crystal & symmetry & case & functional & remark & average volume per atom [Å³ per atom] \\
\hline
Co$_3$Ni$_3$Ge$_2$Si$_4$ & #6 & P = 16 GPa & PET-OMAD-S (machine-learned potential) & - & 10.7 \\
CdSnP$_2$ & #31 & - & DFT-PBEsol & doubtful: it relaxed to a cell whose proportions differ from the given one's by over 8% & 25.3 \\
ZrTi$_2$NiSi$_4$ & #6 & (001) biaxial strain, ε = -3.6% & DFT (LDA) & - & 14.7 \\
Nb$_6$WSi & #200 & - & DFT-r2SCAN & - & 17.2 \\